Simulation summary

* WS3 [Pm-3m]: GFN1-xTB (tight binding) density of states within about 0.2 eV of the Fermi level 0.406 states/eV per atom, mean Fermi velocity 2.751 10⁵ m/s, energy relative to the P4/nmm structure 21.88 meV/atom
* ordered Na₀.₅Li₀.₅Cl [P4/mmm], (001) in-plane biaxial strain of -1.5%: WC energy relative to the unstrained cell 2.010 meV/atom, mean in-plane stress, positive in tension -1.111 GPa